formula; system; theory; remark; segregation energy from a substitutional site in bulk Ru (negative if bound) [eV]
phosphorus impurity at the (10-12)[1-210] symmetric tilt boundary in hexagonal close-packed ruthenium; solute swapped for a Ru atom 1.3 Å from the plane of the boundary, one per 0.69 nm² of boundary area; r2SCAN; this method missed its lab check; -0.33